{"compound": "h-BN-like bulk ZnO (layers kept flat) with 50 cat.% Mg filling consecutive basal planes one at a time", "system": "Zn24Mg24O48 supercell, zero stress", "method": "r2SCAN+rVV10", "mean Bader charge on Mg atoms [e]": 1.74, "mean Bader charge on Zn atoms [e]": 1.30, "mean Bader charge on O atoms [e]": -1.52}